1. reaction Ir(acac)(CO)2(g) + 1/2 chd(g) → Ir(s) + Hacac(g) + 1/2 C6H6(g) + 2 CO(g), Hacac: acetylacetone (enol), acac: acetylacetonate, chd: 1,3-cyclohexadiene: optB88-vdW//rev-vdW-DF2 (remark: this method missed its lab check, putting depositions too far uphill) reaction energy (electronic) 1.06 eV, reaction free energy at 200 °C with each gas at 1 bar -0.49 eV, reaction free energy at 300 °C with each gas at 1 bar -0.78 eV, reaction free energy at 400 °C with each gas at 1 bar -1.07 eV
2. the reaction RhCl(PF3)2(g) → Rh(s) + 2 PF3(g) + 1/2 Cl2(g): optB88-vdW//rev-vdW-DF2 (remark: this method missed its lab check, putting depositions too far uphill) reaction energy (electronic) 0.77 eV, reaction free energy at 200 °C with each gas at 1 bar -0.35 eV, reaction free energy at 300 °C with each gas at 1 bar -0.56 eV, reaction free energy at 400 °C with each gas at 1 bar -0.76 eV
3. reaction 21/10 [AlCl3]2(g) + TiI4(g) + 7/2 H2(g) → TiAl(s) + 14/5 AlCl2I(g) + 2/5 AlI3(g) + 7 HCl(g): rev-vdW-DF2 (remark: this method missed its lab check, putting depositions too far uphill) reaction energy (electronic) 9.72 eV, reaction free energy at 200 °C with each gas at 1 bar 6.84 eV, reaction free energy at 300 °C with each gas at 1 bar 6.26 eV, reaction free energy at 400 °C with each gas at 1 bar 5.69 eV
4. reaction Cu(dmap)2(g) + 2 Al(C2H5)3(g) → CuAl2(s) + Hdmap(g) + CH3N(CH3)CH2C(CH3)O(g) + 6 C2H4(g) + 3 H2(g), Hdmap: 1-dimethylamino-2-propanol, dmap: 1-dimethylamino-2-propoxide: rev-vdW-DF2 (remark: this method missed its lab check, putting depositions too far uphill) reaction energy (electronic) 4.22 eV, reaction free energy at 200 °C with each gas at 1 bar -1.99 eV, reaction free energy at 300 °C with each gas at 1 bar -3.09 eV, reaction free energy at 400 °C with each gas at 1 bar -4.19 eV
5. reaction 3 Al3Ti(s) + Ti(N(CH3)2)2Cl2(g) → 2/3 AlCl3(s) + 2 AlN(s) + 4 TiC(s) + 19/3 Al(s) + 6 H2(g): r2SCAN+rVV10//rev-vdW-DF2 (remark: this method missed its lab check, putting depositions too far uphill) reaction energy (electronic) -6.30 eV, reaction free energy at 200 °C with each gas at 1 bar -9.87 eV, reaction free energy at 300 °C with each gas at 1 bar -10.33 eV, reaction free energy at 400 °C with each gas at 1 bar -10.80 eV
6. the reaction 2 MoOF4(g) + 3/2 CH3OH(g) → Mo(s) + MoO2F2(g) + 3/2 CO(g) + 6 HF(g): RPBE//rev-vdW-DF2 (remark: this method missed its lab check, putting depositions too far uphill) reaction energy (electronic) 3.95 eV, reaction free energy at 200 °C with each gas at 1 bar 0.35 eV, reaction free energy at 300 °C with each gas at 1 bar -0.34 eV, reaction free energy at 400 °C with each gas at 1 bar -1.03 eV
7. reaction 1/2 [NiCl2]2(g) + 1/2 Si3H8(g) → NiSi(s) + 1/2 SiCl4(g) + 2 H2(g): rev-vdW-DF2 (remark: this method missed its lab check, putting depositions too far uphill) reaction energy (electronic) -3.76 eV, reaction free energy at 200 °C with each gas at 1 bar -4.26 eV, reaction free energy at 300 °C with each gas at 1 bar -4.35 eV, reaction free energy at 400 °C with each gas at 1 bar -4.44 eV
8. reaction Co(iPr-dad)2(g) + 2 SiH4(g) → CoSi2(s) + 2 CH3CN(g) + 6 C2H2(g) + 8 H2(g) + 2 NH3(g), iPr-dad: 1,4-diisopropyl-1,4-diazabutadiene: r2SCAN+rVV10//rev-vdW-DF2 (remark: this method missed its lab check, putting depositions too far uphill) reaction energy (electronic) 17.64 eV, reaction free energy at 200 °C with each gas at 1 bar 5.35 eV, reaction free energy at 300 °C with each gas at 1 bar 3.16 eV, reaction free energy at 400 °C with each gas at 1 bar 0.95 eV
9. reaction Al(CH3)2Cl(g) → 1/6 Al4C3(s) + 1/3 AlCl3(s) + 3/2 CH4(g): rev-vdW-DF2 (remark: this method missed its lab check, putting depositions too far uphill) reaction energy (electronic) -1.28 eV, reaction free energy at 200 °C with each gas at 1 bar -1.12 eV, reaction free energy at 300 °C with each gas at 1 bar -1.09 eV, reaction free energy at 400 °C with each gas at 1 bar -1.06 eV
10. the reaction TiBr4(g) + 13 AlH(CH3)2(g) → Al3Ti(s) + 6 Al(CH3)3(g) + 4 Al(CH3)2Br(g) + 13/2 H2(g): r2SCAN+rVV10//rev-vdW-DF2 (remark: this method missed its lab check, putting depositions too far uphill) reaction energy (electronic) -8.07 eV, reaction free energy at 200 °C with each gas at 1 bar -8.06 eV, reaction free energy at 300 °C with each gas at 1 bar -8.12 eV, reaction free energy at 400 °C with each gas at 1 bar -8.18 eV
11. deposition of solid Ru from gaseous Ru(PF₃)₅ and N₂O by Ru(PF₃)₅ + 5 N₂O → Ru + 5 POF₃ + 5 N₂, with all other species gaseous: optB88-vdW//rev-vdW-DF2 (remark: this method missed its lab check, putting depositions too far uphill) reaction energy (electronic) -13.31 eV, reaction free energy at 200 °C with each gas at 1 bar -16.35 eV, reaction free energy at 300 °C with each gas at 1 bar -16.91 eV, reaction free energy at 400 °C with each gas at 1 bar -17.47 eV
12. reaction MoCl5(g) + Si2Cl6(g) + 11/2 H2(g) → MoSi2(s) + 11 HCl(g): RPBE//rev-vdW-DF2 (remark: this method missed its lab check, putting depositions too far uphill) reaction energy (electronic) 3.10 eV, reaction free energy at 200 °C with each gas at 1 bar 0.69 eV, reaction free energy at 300 °C with each gas at 1 bar 0.19 eV, reaction free energy at 400 °C with each gas at 1 bar -0.30 eV
13. reaction 3 [AlH(CH3)2]2(g) + 1/2 [ScCl3]2(g) → Al3Sc(s) + 3 Al(CH3)2Cl(g) + 6 CH4(g): RPBE//rev-vdW-DF2 (remark: this method missed its lab check, putting depositions too far uphill) reaction energy (electronic) -2.64 eV, reaction free energy at 200 °C with each gas at 1 bar -5.39 eV, reaction free energy at 300 °C with each gas at 1 bar -6.01 eV, reaction free energy at 400 °C with each gas at 1 bar -6.61 eV
14. reaction 9/2 [Cu(Me-amd)]2(g) + 13 Al(CH3)3(g) → Cu9Al4(s) + 9 Al(Me-amd)(CH3)2(g) + 21 CH3(g), Me-amd: N,N'-dimethylacetamidinate: r2SCAN+rVV10//rev-vdW-DF2 (remark: this method missed its lab check, putting depositions too far uphill) reaction energy (electronic) 11.03 eV, reaction free energy at 200 °C with each gas at 1 bar 0.88 eV, reaction free energy at 300 °C with each gas at 1 bar -0.90 eV, reaction free energy at 400 °C with each gas at 1 bar -2.67 eV
15. reaction Ta(CH3)3Cl2(g) + 5 Al(CH3)3(g) → Al3Ta(s) + 3/2 Al(CH3)2Cl(g) + 1/2 AlCl(g) + 15 CH3(g): r2SCAN+rVV10//rev-vdW-DF2 (remark: this method missed its lab check, putting depositions too far uphill) reaction energy (electronic) 22.76 eV, reaction free energy at 200 °C with each gas at 1 bar 14.54 eV, reaction free energy at 300 °C with each gas at 1 bar 13.09 eV, reaction free energy at 400 °C with each gas at 1 bar 11.66 eV
16. reaction Ru(chd)(CO)3(g) + 6 Al(CH3)3(g) → RuAl6(s) + chd(g) + 3 CO(g) + 18 CH3(g), chd: 1,3-cyclohexadiene: RPBE//rev-vdW-DF2 (remark: this method missed its lab check, putting depositions too far uphill) reaction energy (electronic) 30.27 eV, reaction free energy at 200 °C with each gas at 1 bar 19.04 eV, reaction free energy at 300 °C with each gas at 1 bar 17.06 eV, reaction free energy at 400 °C with each gas at 1 bar 15.10 eV
17. reaction Al(CH3CH(CH2)CH3)3(g) + Co(Me-amd)2(g) → CoAl(s) + CH3CH(CH3)CH3(g) + 2 CH3C(CH2)CH3(g) + 1/4 CH3CCH(g) + 13/4 CH3CN(g) + 3/4 HCN(g) + 15/4 H2(g), Me-amd: N,N'-dimethylacetamidinate: optB88-vdW//rev-vdW-DF2 (remark: this method missed its lab check, putting depositions too far uphill) reaction energy (electronic) 3.51 eV, reaction free energy at 200 °C with each gas at 1 bar -3.64 eV, reaction free energy at 300 °C with each gas at 1 bar -4.89 eV, reaction free energy at 400 °C with each gas at 1 bar -6.13 eV
18. the reaction 7 CoSi(s) + Co(iPr-dad)2(g) → 4 Co2Si(s) + Si3N4(s) + 8 C(s) + 8 CH4(g), iPr-dad: 1,4-diisopropyl-1,4-diazabutadiene: rev-vdW-DF2 (remark: this method missed its lab check, putting depositions too far uphill) reaction energy (electronic) -10.19 eV, reaction free energy at 200 °C with each gas at 1 bar -14.91 eV, reaction free energy at 300 °C with each gas at 1 bar -15.75 eV, reaction free energy at 400 °C with each gas at 1 bar -16.57 eV
19. reaction 4 Al3Ti(s) + TiCpCl3(g) → AlCl3(s) + 5 TiC(s) + 11 Al(s) + 5/2 H2(g): RPBE//rev-vdW-DF2 (remark: this method missed its lab check, putting depositions too far uphill) reaction energy (electronic) -0.42 eV, reaction free energy at 200 °C with each gas at 1 bar -1.65 eV, reaction free energy at 300 °C with each gas at 1 bar -1.77 eV, reaction free energy at 400 °C with each gas at 1 bar -1.90 eV
20. reaction Ti(CH₃)Cl₃(g) + 2 SiH₃CH₃(g) → TiSi₂(s) + 3 CH₄(g) + 3 HCl(g): RPBE//rev-vdW-DF2 (remark: this method missed its lab check, putting depositions too far uphill) reaction energy (electronic) 0.61 eV, reaction free energy at 200 °C with each gas at 1 bar -0.68 eV, reaction free energy at 300 °C with each gas at 1 bar -0.97 eV, reaction free energy at 400 °C with each gas at 1 bar -1.26 eV
21. Ta(s) growth from the gas-phase reactants TaF₅ + 5 AlI₃ with 5 AlFI₂ and 5/2 I2 as gaseous by-products: optB88-vdW//rev-vdW-DF2 (remark: this method missed its lab check, putting depositions too far uphill) reaction energy (electronic) 3.83 eV, reaction free energy at 200 °C with each gas at 1 bar 2.70 eV, reaction free energy at 300 °C with each gas at 1 bar 2.47 eV, reaction free energy at 400 °C with each gas at 1 bar 2.25 eV
22. reaction 2 CoCp(CO)2(g) + 9 AlH3(N(CH3)3)(g) → Co2Al9(s) + 2 CpH(g) + 9 N(CH3)3(g) + 4 CO(g) + 25/2 H2(g): rev-vdW-DF2 (remark: this method missed its lab check, putting depositions too far uphill) reaction energy (electronic) -0.01 eV, reaction free energy at 200 °C with each gas at 1 bar -10.30 eV, reaction free energy at 300 °C with each gas at 1 bar -12.30 eV, reaction free energy at 400 °C with each gas at 1 bar -14.31 eV
23. reaction Ta((CH3)3CN)(N(CH3)2)3(g) + Si2H6(g) → TaSi2(s) + CH3C(CH2)CH3(g) + 2 CH3NCH2(g) + 2 HCN(g) + 13/2 H2(g): RPBE//rev-vdW-DF2 (remark: this method missed its lab check, putting depositions too far uphill) reaction energy (electronic) 5.32 eV, reaction free energy at 200 °C with each gas at 1 bar -1.93 eV, reaction free energy at 300 °C with each gas at 1 bar -3.20 eV, reaction free energy at 400 °C with each gas at 1 bar -4.47 eV
24. reaction 1/4 Mo(s) + MoO2F2(g) → 3/4 MoO2(s) + 1/2 MoOF4(g): rev-vdW-DF2 (remark: this method missed its lab check, putting depositions too far uphill) reaction energy (electronic) -1.27 eV, reaction free energy at 200 °C with each gas at 1 bar -0.66 eV, reaction free energy at 300 °C with each gas at 1 bar -0.54 eV, reaction free energy at 400 °C with each gas at 1 bar -0.43 eV